Within r²SCAN+D3(BJ), a Cl dopant on a Se site (site 3 of 4) in MoSe₈Ti₂W (Imm2) (1 of 16 replaced) is found to have a unit cell dimension a of 3.370 Å, a lattice constant b of 25.75 Å, a c of 5.837 Å, a doped-site bond distance d_avg, averaged over the 3 nearest neighbours of 2.523 Å and a relative variation of the volume per atom of -0.577 %. A nanosheet of PtS₆SnZr (Cm) (1 layer thick) was studied in rVV10, where its formation energy equals -0.77 eV atom⁻¹. Within PBEsol, a Pb dopant on an In site in InMnRh₂ (P4/mmm) (-1% biaxial strain in the (001) plane, 1/8 doping) is found to have a DOS within ~0.4 eV of E_F of 0.598 states/eV per atom, a spin polarization near E_F of 59.97 %, a total spin magnetic moment of the cell of 34.81 Bohr magnetons and a largest single-site spin moment (m_max) of 3.587 Bohr magnetons. Hf₂InPt₂Sb (I4̄2d) was studied in PET-OMat-S+D3(BJ) (machine-learned potential), where its volume per atom equals 21.0 Å³/atom. MgSc3Pd2 (P4/mmm) was studied in PBEsol+DMFT, where its highest long-lived on-site d-electron moment in the paramagnetic (PM) phase equals 0.018 Bohr magnetons, its largest instantaneous d-electron local moment equals 0.745 Bohr magnetons and its quasiparticle mass enhancement 1/Z equals 1.004. Within r2SCAN, a (110) surface slab of CrGdO₄ (approximately 10 Å thick) is found to have a DOS within ~0.2 eV of E_F of 0.434 states/eV per atom, a spin polarization near E_F of 100 % and a largest single-site spin moment (m_max) of 6.765 Bohr magnetons. Within PBEsol, the (101̄0) Ga₅IrZr₃ surface (P6̄2m) (slab thickness = 5.7 Å) is found to have a DOS within ~0.2 eV of E_F of 0.631 states/eV per atom. LaNNiSi (P4/nmm) was studied in PBEsol, where its DOS within ~0.2 eV of E_F equals 0.492 states/eV per atom, its isotropic shear modulus μ (Hill approximation) equals 71.07 GPa, its E_VRH equals 184.3 GPa, its C11 equals 213.3 GPa, its C12 equals 106.5 GPa and its C13 equals 111.1 GPa. The (010) surface of ZrMoGe (Pnma) (5.3 Å film) was studied in HISS, where its DOS within ~0.2 eV of E_F equals 0.665 states/eV per atom. A neutral Sn vacancy (site 2 of 2) in MgSn3 (I4/mmm) (32-atom cell, Mg-rich) was studied in SevenNet-0 (machine-learned potential), where its formation enthalpy equals 0.11 eV. Within HSE12s, HfFeNi4 (R3m) (remark: doubtful: the cell isn't fully relaxed) is found to have a computed E_g of 0.00 eV. Within r2SCAN, a W dopant on a Ta site (4-fold site) in ordered Ta₅Ge₂.₅Si₀.₅ (F222) (1 of 20 replaced) is found to have a substitution energy of 0.98 eV. PTeY₂ (P6₃/mmc) was studied in PET-OMat-S (machine-learned potential), where its lowest optical phonon frequency at Γ (imaginary shown as negative) equals 72.42 cm-1. Within r2SCAN, a neutral vacancy on the Ba sublattice in BaP₂Rh₂ (I4/mmm) (25-atom cell, chemical potentials of the pure elements) is found to have a formation enthalpy of 2.43 eV. Within r²SCAN+rVV10, a neutral vacancy on the B sublattice (5-fold site) in B₄Co₄TaY (P4/mmm) (40-atom cell, chemical potentials of the pure elements) (remark: doubtful: it includes the strain energy of another functional's geometry) is found to have a formation enthalpy of 3.34 eV. Within GAM, the (100) surface of MnNi3 (I4/mmm) (8.8 Å film) is found to have a net magnetic moment μ of 1.42 μ_B/atom.